Computed values

Task: estimate the B3LYP-D4/C-PCM with no outer waters result for the [Fe(C₆H₄N₃)(H₂O)₅]⁺ cation in water (octahedral, quintet, ligand bound by 1 ring N; ligand, in any protonation state: benzotriazole).
Answer: Fe–N(ring) bond length 2.137 angstrom, d_min(Fe–OH2) 2.127 angstrom and longest Fe–O(aqua) distance 2.184 angstrom